First-principles data

Compound & Case & Method & Remark & Result \\
\hline
(101)-oriented alpha-cristobalite SiO$_2$ with a silanol number of 4.9 OH/nm2 (all single silanols) & reaction O-SiH2(NEt2)* + NH2 → O-SiH(NEt2)* + NH3 (hydrogen abstraction by a radical; following O-H* + SiH2(NEt2)2 → O-SiH2(NEt2)* + HNEt2; the grafted Si is bonded to one O of the surface), A$_{cell}$ = 1.63 nm² & RPBE//r²SCAN+rVV10 & not checked against measurements; depends by tenths of an eV on whether the radical is hydrogen-bonded; depends on whether the radical takes a hydrogen bond & activation energy E$_a$ measured from the adsorbed state 0.03 eV; transition-state energy relative to the separated reactants -0.08 eV; activation barrier for the reverse reaction, starting from the adsorbed products 0.99 eV; overall barrier height including desorption, max(E$_j$ − E$_i$) over all states i and later states j 0.21 eV \\
otherwise clean Si$_{0.5}$Ge$_{0.5}$(001)(2×1) & reaction Cl* + H* → HCl(g) (recombinative desorption) at neighbouring atoms of two dimers in one row (Si-Cl and Si-H), in-plane supercell area 2.46 nm² & r²SCAN+rVV10 & this method missed its lab check on barriers; no saddle was found; one random arrangement of the alloy & reaction barrier 2.68 eV \\
(111)-oriented silicon in which every top surface atom carries one H atom & etch step (*Si)GeHCl2 + HF(g) + H2O(g) → *SiH + GeHCl2F(g) + H2O(g) (HF breaking the last Ge-Si back bond, with H2O as the proton's relay), A$_{cell}$ = 1.15 nm² & HSE06-D3(BJ)//r²SCAN+rVV10 & r2SCAN+rVV10 missed its lab check on barriers & E$_a$ (from the adsorbed state) 2.25 eV; transition-state energy relative to the separated reactants 1.45 eV; E$_a$,rev (from adsorbed products) 1.67 eV \\
a-HfO$_2$ with a surface OH coverage of 6.7 per nm² & reaction O-H* + Hf(NO3)4 → O-Hf(NO3)3* + HNO3, in-plane cell area 1.19 nm² & r²SCAN+rVV10 & this method missed its lab check on barriers; a lower, reacted state exists; one patch of a glass that a learned potential made & activation barrier relative to the adsorbed state 0.96 eV \\
OSG network (SiCOH) of composition Si$_{27}$C$_{18}$O$_{45}$H$_{54}$ with 1.5 silicon atoms per CH3 group & reaction Si-O + HCl → Si-Cl + H-O of one molecule with one Si-O bond, for the bond with the lowest-energy transition state found & rev-vdW-DF2 on r²SCAN+rVV10 geometries & barely checked against measurements; the glass is a bond-switching model; probably about 0.2 eV too low, to judge by coupled cluster on molecules & ΔE‡ relative to the molecule's lowest minimum beside the bond 0.89 eV \\
clean (10$\bar{1}$0) surface of GaN & reaction AlCl3(g) → AlCl2* + Cl* (dissociative adsorption; AlCl2 goes to the N atom and Cl to the Ga atom) at two top atoms that surface each other across a trough (bare Ga and bare N), in-plane supercell area 1.32 nm² & rev-vdW-DF2//r²SCAN+rVV10 & r2SCAN+rVV10 missed its lab check on barriers & E$_a$ from the adsorbed state 0.23 eV; transition-state energy relative to the separated reactants -2.82 eV; reverse barrier relative to an intermediate state 0.16 eV \\
bare CuO(111) & ligand transfer O* + NbF5 → O-NbF4* + F*, which hands F to a top Cu atom (originally bonded to 3 O), 1.39 nm² cell & HSE06-D3(BJ)//r²SCAN+rVV10 & not checked against measurements; a higher saddle may lie on the way; r2SCAN+rVV10 distorts this crystal's cell & E$_a$ from the adsorbed state 0.39 eV; transition-state energy relative to the separated reactants -2.13 eV; transition-state energy relative to the final state, E$_{TS}$ − E$_{FS}$ 0.25 eV \\
clean (110) surface of molybdenum & reaction HfCp(NMe2)3 → Hf(NMe2)3* + C5H5* (HfCp(NMe2)3 = (cyclopentadienyl)tris(dimethylamido)hafnium), in-plane cell area 1.12 nm² & r²SCAN+rVV10 & this method missed its lab check on barriers; a higher saddle may lie on the way; crowded by its periodic images; the saddle covers only part of the step & activation barrier relative to the adsorbed state 0.87 eV; transition-state energy relative to the separated reactants -2.44 eV \\
Ge(100)-(2×1) surface with every surface dimer terminated by one Cl per atom & etch step (*Ge)2(*GeCl)GeCl + Cl2(g) → (*Ge)2GeCl2 + *GeCl2 (Cl2 breaking the Ge-Ge dimer bond), 1.28 nm² slab cell & rev-vdW-DF2//r²SCAN+rVV10 & r2SCAN+rVV10 missed its lab check on barriers; a lower path may exist; its electronic state is in doubt & E$_a$ from the adsorbed state 0.85 eV; transition-state energy relative to the separated reactants 0.70 eV; transition-state energy relative to the final state, E$_{TS}$ − E$_{FS}$ 2.22 eV; highest overall barrier between any state and a later state on the energy profile 0.85 eV \\
bare α-Al2O3(0001) & reaction SiMe3(NMe2) → SiMe3* + NMe2* (dissociative adsorption), 1.37 nm² cell & RPBE//r²SCAN+rVV10 & r2SCAN+rVV10 missed its lab check on barriers & E$_a$ from the adsorbed state 1.92 eV; transition-state energy relative to the separated reactants 1.08 eV; reverse barrier height E$_b$,rev 0.77 eV \\
model native oxide of Cu: Cu$_2$O(100), bridging OH coverage 5.6 per nm² & reaction [C6H6N]* + MoCl5 → Cl* + [C6H6N]MoCl4 at a full inhibitor layer of aniline (bound by aniline + OH* → C6H6N* + H2O; 4.2 per nm²), in-plane cell area 1.43 nm² & r²SCAN+rVV10 & not checked against measurements; a surface atom is drawn up, over an unknown barrier; from a constrained structure, not a true saddle; its electronic state is in doubt; the adsorbed precursor is ionized, so this holds only at about one per cell & activation barrier relative to the adsorbed state 1.94 eV \\
amorphous MoO3 with 4.1 OH per nm² (a model of molybdenum's native oxide), carrying the product of O-H* + MoO2Cl2 → O-MoO2Cl* + HCl & reaction MoO2Cl* + H2 → MoHO2* + HCl, in-plane cell area 1.46 nm² & HSE06-D3(BJ)//r²SCAN+rVV10 & not checked against measurements; an approximate top, which may be no true saddle; one patch of a glass that a learned potential made; the precursor's own reaction is doubtful & activation barrier relative to the adsorbed state 1.24 eV; transition-state energy relative to the separated reactants 1.20 eV \\
clean (110) surface of tungsten & reaction [CH3S]* + HfCp(NMe2)3 → NMe2* + [CH3S]Hf(C5H5)(NMe2)2 (HfCp(NMe2)3 = (cyclopentadienyl)tris(dimethylamido)hafnium) at a full inhibitor layer of methanethiol (bound by MeSH → CH3S* + ½ H2; 8.1 per nm²), less one molecule per cell,, in-plane cell area 1.48 nm² & rev-vdW-DF2//r²SCAN+rVV10 & not checked against measurements; from a constrained structure, not a true saddle; its electronic state is in doubt; the reference layer relaxed to a lower form & activation barrier relative to the adsorbed state 5.37 eV \\
β-Si$_3$N$_4$(0001) passivated by 6.0 NH$_2$ and 6.0 NH per nm² & etch step (*N)2(*NH)Si(NH2) + SF4(g) → (*N)2(*NH)SiF + SF3(NH2)(g) (SF4 replacing NH2), 1.50 nm² slab cell & HSE06-D3(BJ)//r²SCAN+rVV10 & r2SCAN+rVV10 missed its lab check on barriers & E$_a$ from the adsorbed state 1.42 eV; transition-state energy relative to the separated reactants 0.88 eV; reverse activation barrier relative to the adsorbed products 3.07 eV \\
4H-SiC(0001) with a monolayer of H (one on each outermost Si atom) & etch step (*C)3SiH + HCl(g) → (*C)3SiCl + H2(g) (HCl replacing H), A$_{cell}$ = 0.98 nm² & RPBE//r²SCAN+rVV10 & r2SCAN+rVV10 missed its lab check on barriers; on the hexagonally stacked one of this polytype's two terraces & E$_a$ (from the adsorbed state) 1.96 eV; transition-state energy relative to the separated reactants 1.99 eV; E$_a$,rev (from adsorbed products) 2.60 eV; maximum energy increase from any state to any later state along the reaction path, counting desorption 1.99 eV \\
amorphous Si$_2$N$_2$O (1.7 NH$_2$/nm², 3.4 OH/nm², 3.4 NH/nm²) & reaction N-H* + MoOCl4 → N-MoOCl3* + HCl, in-plane cell area 1.18 nm² & optB88-vdW//r²SCAN+rVV10 & r2SCAN+rVV10 missed its lab check on barriers; a lower path may exist; its edge-sharing tetrahedra may be unusually reactive; one patch of a glass that a learned potential made; other bonds change too; the slab has a lower form & activation barrier relative to the adsorbed state 0.87 eV; transition-state energy relative to the separated reactants -0.34 eV \\